DFT results

reaction IrCl(CO)3(g) + 1/2 chd(g) → Ir(s) + 1/2 C6H6(g) + 3 CO(g) + HCl(g), chd: 1,3-cyclohexadiene by rev-vdW-DF2 (remark: this method missed its lab check, putting depositions too far uphill) => electronic energy change of the reaction, ΔE 1.84 eV, ΔG at 200 °C with each gas at 1 bar -0.31 eV, ΔG at 300 °C with each gas at 1 bar -0.70 eV, ΔG at 400 °C with each gas at 1 bar -1.10 eV
freestanding ZrO2 membrane with (001) faces and 6 cation layers, derived from the antipolar orthorhombic Pbca polymorph, H2O adsorbed on both surfaces at 2 per 53 Å² each, indexed to lattice parameters 10.1, 5.3 and 5.1 Å by LDA on r²SCAN+rVV10 geometries (remark: not checked against measurements) => excess energy over the bulk monoclinic (P21/c) polymorph and free H2O molecules at 0 K 155.9 meV per cation, bulk energy difference ΔE, parent phase minus monoclinic (P21/c) phase 26.4 meV per cation
polar orthorhombic (Pca21) HfO2 with La on 6.25% of the cation sites and W on 3.12% of the cation sites, stress-free, one quasi-random Hf29La2WO64 cell, uniform polarization reversal with oxygen crossing the cation planes, through Pbcm by HSE06 on r²SCAN+rVV10 geometries (remark: not checked against measurements) => energy barrier for polarization reversal 182.6 meV per formula unit
reactant complex of the gas-phase oxidative addition Rh(acac) + SiH2Cl2 → RhH(SiHCl2)(acac), triplet; acac: acetylacetonate by ωB97X-D3(BJ) (remark: a ground state's spin is unsure) => entropy relative to the separated reactants at 298 K and 1 bar -167.3 J/(mol K)
the reaction 3 AlH3(N(CH3)3)(g) + 2 MoOF4(g) → Mo(s) + MoO2F2(g) + 3 AlHF2(g) + 3 N(CH3)3(g) + 3 H2(g) by ωB97M-V with measured sublimation enthalpies (remark: this method missed its lab check) => 298 K reaction enthalpy -6.19 eV
hydrogenated amorphous silicon carbonitride (SiCN:H) with 39% H (modelled as Si36N22C28H54), reaction Si-N + HBr → Si-Br + H-N of one molecule with one Si-N bond, mean over 3 typical bonds by rev-vdW-DF2 on r²SCAN+rVV10 geometries (remark: barely checked against measurements; the glass is a bond-switching model; probably about 0.2 eV too low, to judge by coupled cluster on molecules; many such bonds gave no path) => transition-state energy relative to the gas-phase molecule and pristine glass 0.44 eV
the gas-phase reaction InMe3(PMe3) → InMe3 + PMe3 by r²SCAN-D4//PBE0-D3(BJ) (remark: this method missed its lab check) => reaction enthalpy for bond cleavage at 298 K 71.1 kJ/mol
bare Co(0001), ordered monolayer of the alcohol C8H18O (R-OH → RO* + ½ H2, R = octyl) by optB88-vdW on rev-vdW-DF2 geometries (remark: this kind of calculation missed its lab check) => most stable coverage by energy per molecule (among 3.81, 4.76 and 5.44) 3.81 molecules/nm²
amorphous Ta2O5 with 4.7 OH per nm², reaction Ru(tmm)(CO)3 → Ru(tmm)(CO)2* + CO (Ru(tmm)(CO)3 = tricarbonyl(trimethylenemethane)ruthenium) at a full inhibitor layer of butanethiol (bound by BuSH + OH* → C4H9S* + H2O; 3.1 per nm²), less one molecule per cell,, 1.27 nm² cell by rev-vdW-DF2//r²SCAN+rVV10 (remark: not checked against measurements; an unconfirmed saddle; one patch of a glass that a learned potential made; the slab has a lower form) => E_TS relative to the separated reactants 1.28 eV, activation barrier from the adsorbed state 2.17 eV, transition-state destabilization by the inhibitor (positive if raised), inhibited minus uninhibited surface at their respective best sites 0.39 eV
gaseous RuHF3⁺, doublet, cation of: trifluorohydridoruthenium by ωB97X-D3(BJ) => lowest Hirshfeld spin population on a single F atom -0.02, maximum Hirshfeld net spin (α − β) at any one fluorine centre 0.12
reduced-density amorphous InGaZnO4 (ρ = 4.75 g cm⁻³), O atom (neighbours Zn at 1.92 Å (which has 4 O), Zn at 1.94 Å (4 O), In at 2.04 Å (5 O)), defect-free quenched configuration #1, spectral broadening 1 eV, measured ZnO peak used as the energy calibration standard by r²SCAN with a full core hole (remark: such values missed their lab check; a learned potential made the glass) => E_onset (O K-edge, σ = 0.25 Mb) 531.23 eV, center of gravity of the O K-edge absorption from 528 to 548 eV 538.55 eV, oxygen K-edge absorption peak energy (1st of 3 peaks) 533.8 eV, O K-edge absorption peak energy (2nd of 3 peaks) 537.2 eV, E_peak (O K-edge absorption, peak 3 of 3) 545.1 eV
TiO2 in the α-PbO2 structure with 1 Ti replaced by Te in a cell of 8 formula units, at equilibrium lattice parameters by HSE06 on r²SCAN+rVV10 geometries (remark: the same calculation in r2SCAN+rVV10 missed its lab check; these methods wrongly put other TiO2 phases below rutile; the α-PbO2-type cell's phonons weren't tested) => E − E_rutile -14.2 meV per formula unit
amorphous SiO2 with a methylated surface, used as a model of SiOCH, having 2.8 Si-CH3 and 1.4 OH per square nanometer, reaction C-H* + RuO4 → C-(RuO4·H)* at a full inhibitor layer of (dimethylamino)dimethyl(octyl)silane (bound by SiMe2(nOct)(NMe2) + H* → SiC10H23* + C2H7N; 0.7 per nm²), A = 1.45 nm² per cell by HSE06-D3(BJ)//r²SCAN+rVV10 (remark: not checked against measurements; an unconfirmed saddle; one patch of a glass that a learned potential made; the slab may have a lower form) => E_TS relative to the separated reactants 0.70 eV, activation barrier from the adsorbed state 1.16 eV, transition-state destabilization by the inhibitor (positive if raised), inhibited minus uninhibited surface at their respective best sites 0.10 eV
rutile SnO2 in P42/mnm, vacancy of O next to a vacancy of Sn, charge -1, spin 1/2, about C1 symmetry, nucleus: Sn with 6 O at 2.02 to 2.08 Å, 2.07 Å from the atom with the most spin by DFT-HSE06 (remark: the isotropic part lacks core polarization) => isotropic ¹¹⁹Sn hyperfine coupling constant A_iso 232 MHz, anisotropic part (A∥ − a)/2 of the ¹¹⁹Sn hyperfine interaction 5.41 MHz
wurtzite Al0.75Sc0.25N containing 33.3 at.% gallium relative to total cations, fully relaxed, single Al20Ga16Sc12N48 SQS by DFT-PBEsol => clamped static relative permittivity perpendicular to the c axis 10.21, clamped static relative permittivity along the c axis 12.76
amorphous 1:1:4 indium-gallium-zinc oxide, O atom (bonded to 1 Ga and 2 Zn; 2.65 Å from the defect) at interstitial H (charge -1; as a hydroxyl; nearest metals Zn at 2.4 Å, Zn at 2.5 Å, Ga at 2.5 Å, Ga at 2.8 Å and In at 3.2 Å) by DFT-r2SCAN (remark: such values missed their lab check; a learned potential made the glass; it may ionize in a larger cell; metals trap two of the electrons, and in HSE06 such forms are almost never as stable as charge +1; includes a lasting rearrangement of the glass) => ¹⁷O quadrupole coupling constant (C_Q) -3.75 MHz, quadrupolar asymmetry parameter η_Q 0.73
slab of hexagonal wurtzite Al0.67Sc0.33N(0001) in contact on both sides with the (0001) surface of short-circuited titanium electrodes, single-domain film of 8 cation layers, zigzag-chain ordering of the minority cation, hcp Ti coherently strained to the film by TASK on r²SCAN+rVV10 geometries (remark: not checked against measurements; an electrode reconstructed; an interface reacted) => internal electric field along the film normal (positive along the polarization) 1.7 MV/cm
hexagonal SnGaSr in P63/mmc, r2SCAN lattice parameters and atomic positions by DFT-HSE06 => specific Sharvin conductance, (0001) plane 0.125 ×10¹⁵ S/m², specific Sharvin conductance, (10-10) plane 0.0797 ×10¹⁵ S/m², specific Sharvin conductance, (11-20) plane 0.0792 ×10¹⁵ S/m², specific Sharvin conductance, (10-11) plane 0.0833 ×10¹⁵ S/m²
Si–Si oxidation by HO2⁻(aq) in silicon modeled as the SiH2(OH)-Si(SiH3)3 cluster, stepwise oxidative pathway, 1 M etchant, 3 added explicit waters by ωB97M-V/C-PCM//B3LYP-D4 (remark: this method missed its lab check) => complexation free energy at 25 °C (reactant complex minus separated reactants) -17.4 kJ/mol, free energy of the Si–O bond-forming transition state TS1 relative to the isolated reactants at 25 °C 13.5 kJ/mol, Gibbs free energy of the intermediate (adduct) relative to the separated reactants at 25 °C -11.2 kJ/mol, ΔG‡ of TS2 measured from the separated reactants at 25 °C (Si–O formation with Si–Si and O–O scission) 1.1 kJ/mol, free energy of the product complex with respect to the isolated reactants at 25 °C -514.1 kJ/mol
Si–Si bond breaking by HF attack on SiH(SiH3)(OH)-SiH3 in water (cluster model for Si), 1 M etchant, 3 more waters treated explicitly, associative channel by DLPNO-CCSD(T)/CBS//B3LYP-D4 plus ωB97M-V/SMD solvation (remark: this method missed its lab check; the change with temperature is unreliable) => log10 of the reaction rate per bond in 1/s from the Eyring equation at 80 °C with 1 M etchant -2.9
the gas-phase dissociative ionization e⁻ + ScH2(OH) → ScH2 + OH⁺ + 2 e⁻ by ωB97M-V//ωB97X-D3(BJ) (remark: not checked against measurements) => thermochemical reaction threshold ΔE(0 K) 18.53 eV
polycrystalline CsCl-type IrAl interconnect line with a 0.5 nm nonconducting liner, aspect ratio 2, 295 K, diffuse walls, grain length = line width by LAK + a Boltzmann-Landauer line model (remark: not checked against measurements; some of the line model's inputs missed their lab checks; the grain boundaries' resistance may not be converged) => interconnect line resistance per unit length, trench width 8 nm 16500 Ω/μm, interconnect line resistance per unit length, trench width 10 nm 8030 Ω/μm, interconnect line resistance per unit length, trench width 15 nm 2250 Ω/μm, interconnect line resistance per unit length, trench width 20 nm 931 Ω/μm, interconnect line resistance per unit length, trench width 50 nm 60.9 Ω/μm
In3AlAs4 in P-43m, Cr on Al's site, an ordered alloy, with the pure elements as reservoirs by rev-vdW-DF2 with HSE06 band edges (remark: not checked against measurements) => midgap formation energy 1.90 eV, stable charge state q at midgap E_F 1 e
gas-phase reaction Ti(OtBu)4 → Ti(OH)(OtBu)3 + Me2C=CH2 by transition-state theory on r²SCAN-D4//PBE0-D3(BJ) (remark: not checked against measurements) => lg(k∞/s⁻¹) at T = 200 °C -9.1, lg(k∞/s⁻¹) at T = 300 °C -5.1, lg(k∞/s⁻¹) at T = 400 °C -2.2